Computed values

[r²SCAN+rVV10] orthorhombic InAlSeS2 (Cmc2_1, orthorhombic): hydrostatic pressure coefficient of the energy gap = 1.7 meV/GPa, computed hydrostatic deformation potential of the gap (dE_g/dlnV) = -0.05 eV, computed hydrostatic deformation potential of the lowest direct gap (dE/d ln V) = 0.33 eV, incompressibility K = 31.9 GPa
[r²SCAN+rVV10] tetragonal BaAgZnSb2 (I-4m2, tetragonal), 121Sb Mössbauer spectrum: chemical isomer shift of antimony with respect to InSb = -0.19 mm/s, quadrupolar coupling constant at the Sb nucleus = -6.84 mm/s, electric field gradient Vzz at Sb = 15.6 ×10²¹ V/m², η of the EFG at Sb = 0.56
[hybrid DFT (HSE06)] SrZnV2O7 (P21/c): computed band-gap energy = 4.42 eV
[r²SCAN+rVV10] AlNbBr8 (Cmcm): effective mass of electrons along the crystallographic c axis = 3.8 m_0, electron effective mass along a = 5.3 m_0, effective mass of electrons along the crystallographic b axis = 8.3 m_0